Computed values

transition-state theory on rev-vdW-DF2//r2SCAN+rVV10 run on SiO2 (amorphous, dried, strained exposed Si, 1.4 free OH/nm²), reaction GeH4 → GeH3* + H* (with the H going to the surface's O, opening one of the surface's Si-O bonds), 1.45 nm² supercell, gas pressure 10 Pa (remark: this method missed its lab check on sticking probabilities; one patch of a glass that a learned potential made; the slab has a lower form) finished: activation energy of the reaction from the adsorbed state, from the local Arrhenius slope at 250 °C = 1.15 eV, log10 of the rate constant from the adsorbed state in s⁻¹ at 250 °C = 0.9, log10 of the rate constant of the reverse reaction in s⁻¹ at 250 °C = -4.7, log10 of the reaction probability per impingement at T = 250 °C = -11.5
transition-state theory on r2SCAN+rVV10 run on amorphous Si3N4 with 4.3 NH2 and 4.3 NH per nm², reaction N-H* + Hf(NMe2)4 → N-Hf(NMe2)3* + HNMe2 (Hf(NMe2)4 = tetrakis(dimethylamido)hafnium) at a full inhibitor layer of acetylacetone (enol) (bound by Hacac + NH2* → C5H7O2* + NH3; 3.4 per nm²), less one molecule per cell,, 1.16 nm² cell, gas at 10 Pa (remark: not checked against measurements; its edge-sharing tetrahedra may be unusually reactive; one patch of a glass that a learned potential made; the slab has a lower form; with estimated vibrations) finished: activation energy of the reaction from the adsorbed state, from the local Arrhenius slope at 250 °C = 2.21 eV, log10 of the attempt frequency for reaction from the adsorbed state in s⁻¹ at 250 °C = 13.1, log10 of the rate constant from the adsorbed state in s⁻¹ at 250 °C = -8.2, log10 of the rate constant of the reverse reaction in s⁻¹ at 250 °C = 9.4, log10 of the reaction probability per impingement at T = 250 °C = -21.9